DFT results

When Mg₃B₄ [Immm] is calculated with r2SCAN meta-GGA, the atomic volume is 11 Å^3/atom. When LaGeSe [P4/nmm] is calculated with r2SCAN meta-GGA, the atomic volume is 26 Å^3/atom.